Computed values

compound & space group & system & expt. & functional & remark & bulk modulus [GPa] \\
\hline
B2 AlRe & - & - & - & DFT-LDA & - & 243 \\
Pd$_3$Pt$_{12}$Co & No. 123 & - & - & EAM (force field) & - & 284 \\
SrB$_2$PbO$_6$ & No. 148 & - & - & MACE-MPA-0 (machine-learned potential) & - & 92 \\
MgSnPbTe$_3$ & No. 12 & C2-type order, 57% pairs of dissimilar atoms & - & MACE-MPA-0 (machine-learned potential) & - & 39 \\
AgSrGe$_3$ & No. 107 & - & - & HSE06 hybrid DFT & - & 62 \\
Hf$_5$C$_4$N & No. 166 & - & - & DFT (PBEsol) & - & 254 \\
IrPb2 & C2/m & - & - & MACE-MPA-0 (machine-learned potential) & - & 74 \\
zinc-blende strontium monoxide & No. 216 & - & SrO (Fm-3m): bulk modulus = 91 GPa & r2SCAN meta-GGA & doubtful & 66 \\